Simulation summary

Task: estimate the HSE12s result for W_Sc in SrMgSc2Au4 (R-3m, no. 166) (on 1 of 8 sublattice sites).
Answer: electronic density of states near the Fermi level (within about 0.4 eV) 0.499 states/eV per atom

Q: What does PBEsol give for Al substituting for Co (next to 6 Co and 6 Ni) in Co5Ni3 (I-4m2) (1 in 20)?
A: The electronic density of states near the Fermi level (within about 0.4 eV) is 1.085 states/eV per atom, the electron spin polarization in an energy window around EF is -62.43 %, the M_tot per cell is 37.45 Bohr magnetons and the largest atomic spin magnetic moment is 1.725 Bohr magnetons.

Task: estimate the r2SCAN+SOC result for Cd_Zn in MgZnSn (Cmc21, no. 36) (on 1 of 8 sublattice sites).
Answer: electronic density of states near the Fermi level (within about 0.4 eV) 0.219 states/eV per atom

Q: What does PBEsol give for neutral Ga_Sc (14-fold site) in Sc3Rh4Ga (R-3m, no. 166) (32 atoms/cell)?
A: The electronic density of states near the Fermi level (within about 0.4 eV) is 0.358 states/eV per atom.

Q: What does OFR2 give for Pd3Cu2In (Cmmm)?
A: The electronic density of states near the Fermi level (within about 0.4 eV) is 0.294 states/eV per atom.

Q: What does HSE12 give for Ba substituting for Sr in SrCa7 (Fm-3m) (1 in 4)?
A: The electronic density of states near the Fermi level (within about 0.4 eV) is 0.872 states/eV per atom.

Task: estimate the HSEsol result for MgPd2Zn (I4/mmm, no. 139).
Answer: electronic density of states near the Fermi level (within about 0.4 eV) 0.214 states/eV per atom

Q: What does PBEsol give for neutral V_Ge in Ba5Ge2Bi (I4/mcm, no. 140) (32 atoms/cell)?
A: The electronic density of states near the Fermi level (within about 0.4 eV) is 0.680 states/eV per atom.